Computed values

According to DFT-r2SCAN, an O atom (bonded to 1 In and 2 Ga; 2.81 Å from the defect) at an O vacancy holding one H (charge -1; as H on metal; the missing O was bonded to 1 In, 1 Ga and 1 Zn; nearest metals In at 1.5 Å, Ga at 1.6 Å, Ga at 2.6 Å, Ga at 3.5 Å and Ga at 3.6 Å) in amorphous InGaZnO4 (remark: not checked against measurements; a learned potential made the glass; the structure isn't a minimum in HSE06; metals trap two of the electrons, and in HSE06 such forms are almost never as stable as charge +1; without the cell's charged background, about 0.2 eV higher per unit of positive charge; with the core hole its sign may differ) has a ΔE_B(O 1s, initial state) with respect to the pristine-film O average of -0.18 eV and an initial-state chemical shift of the O 1s XPS binding energy from the same atom's defect-free value of -0.07 eV.